Computed values

MnCo4 [I4/m, no. 87] by r²SCAN+rVV10 => electronic DOS in a window of about ±0.2 eV centered on the Fermi energy 0.678 states/eV per atom, spin polarization near EF -57.80 %, maximum atom-resolved spin moment 3.453 μ_B